{"compound": "TiCu₂Ga", "space_group": "Fm3̄m", "method": "DFT (LDA)", "calculated band gap [eV]": 0.00}
{"compound": "Au (gold)", "space_group": "I4/mmm", "method": "DFT (PBEsol)", "calculated band gap [eV]": 0.00, "experiment": "Au (phase not stated): band gap 0 eV (a metal, no gap)"}
{"compound": "w-BN", "space_group": "P63mc", "system": "-2% biaxial strain in the (10-10) plane", "method": "HSE06@PBE", "calculated band gap [eV]": 6.47, "experiment": "unstrained BN (phase not stated): band gap 6.0 eV"}
{"compound": "half-Heusler YNiSb", "method": "PBE0", "calculated band gap [eV]": 1.21}
{"compound": "zinc-blende cadmium telluride", "method": "GW (G₀W₀@PBEsol)", "calculated band gap [eV]": 1.39, "experiment": "band gap 1.5 eV (zinc blende)"}
{"compound": "wurtzite boron phosphide", "system": "ε = +3% along [0001], all other strain components zero", "method": "RPBE", "calculated band gap [eV]": 1.26, "experiment": "unstrained BP (zinc blende, F-43m): band gap 2.0 eV"}
{"compound": "CaAuP", "space_group": "F4̄3m", "method": "hybrid DFT (HSE06)", "calculated band gap [eV]": 0.00}
{"compound": "Ti₂MoAl₅", "space_group": "P4/mmm", "method": "DFT (PBE)", "calculated band gap [eV]": 0.00}